TiZr2Ru4Ge2Si2 (Immm) / r2SCAN-L / computed bandgap 0.00 eV
RbPbBi (P63mc), (11-20) in-plane biaxial strain of +1% / evGW0@r2SCAN / computed bandgap 0.46 eV